1. zincblende Sn0.5Ge0.5: PET-OMat-S (machine-learned potential) formation energy 0.0 eV/atom